Si(100)-(2×1), with one OH and one H on each dimer, and every OH on the same side of the row, surface Si atom (bonded to O and 2 Si, and to O of the adsorbate; 1.4 Å below the adsorbate-free surface's top heavy atom) beside reacted MeCHO (inserted into a surface Si-Si bond), coverage 0.85 per nm²; r2SCAN+rVV10 (remark: other products may be lower); bond distance R(Si–O): 1.65 Å; shortest Si–Si bond length: 2.33 Å; upper end of the Si–Si bond-length range: 2.37 Å; d(Si–O_ads): 1.64 Å
trimethylsilylated α-cristobalite SiO2(101) (2.4 OSiMe3/nm², 2.4 OH/nm²), surface Si atom (bonded to O and 2 C, and to O of the adsorbate; 1.3 Å below the adsorbate-free surface's top heavy atom) beside reacted hexafluoroacetylacetone (enol) (turned into C6H5F6O2 (with CH3 from the slab, on Si)), coverage 0.61 per nm²; r2SCAN+rVV10 (remark: one of several forms of this termination; other products may be lower); bond distance R(Si–O): 1.65 Å; bond distance R(Si–C): 1.85 Å; d(Si–O_ads): 1.66 Å
ferroelectric orthorhombic HfO2, silicon–zirconium complex (SiHf–ZrHf), charge -2, C1 symmetry; PBEsol at r2SCAN's lattice; shortest Si–O bond length at the defect: 1.775 Å
bare Mo(110), Si atom (bonded to O and 3 C) of intact adsorbed SiMe3(OEt), coverage 0.89 per nm²; r2SCAN+rVV10; bond distance R(Si–O): 1.71 Å; d_min(Si–C): 1.86 Å; d_max(Si–C): 1.87 Å; vertical distance above the highest heavy atom of the adsorbate-free surface: 3.5 Å